First-principles data

| Compound | System | Method | Remark | Result |
|---|---|---|---|---|
| low-density amorphous structure of InGaZnO4 at 5.24 grams per cubic centimetre | hydroxyl's O at interstitial H (charge -1; with two electrons trapped on metals) | r2SCAN ΔSCF | a learned potential made the glass; some sites may ionize in a larger cell; some sites aren't minima in HSE06; most sites include a lasting rearrangement of the glass; most sites are probably less stable than at charge +1 | intersite spread in the chemical shift of the O 1s photoelectron binding energy (1σ, 32 sites) 0.41 eV |
| non-crystalline Ga-Zn oxide of metal composition Ga:Zn = 1:5 | hydroxyl's O at interstitial H (charge -1; with two electrons trapped on metals) | r2SCAN ΔSCF | a learned potential made the glass; some sites may ionize in a larger cell; most sites include a lasting rearrangement of the glass; most sites are probably less stable than at charge +1 | intersite spread in the chemical shift of the O 1s photoelectron binding energy (1σ, 8 sites) 0.52 eV |
| non-crystalline In-Ga oxide of metal composition In:Ga = 1:2 | hydroxyl's O at interstitial H (charge -1; with two electrons trapped on metals) | HSE06 ΔSCF on r2SCAN geometries | a learned potential made the glass; some sites may ionize in a larger cell; most sites include a lasting rearrangement of the glass; most sites are probably less stable than at charge +1 | intersite spread in the chemical shift of the O 1s photoelectron binding energy (1σ, 8 sites) 0.48 eV |
| non-crystalline Ga-Zn oxide of metal composition Ga:Zn = 1:2 | O atom (of those within 4 Å) whose 1s level changes most at an O vacancy holding one H (charge -1; with two electrons trapped on metals) | HSE06 ΔSCF on r2SCAN geometries | not checked against measurements; a learned potential made the glass; some sites may ionize in a larger cell; some sites include a lasting rearrangement of the glass; most sites are probably less stable than at charge +1 | intersite spread in the chemical shift of the O 1s photoelectron binding energy (1σ, 5 sites) 0.44 eV |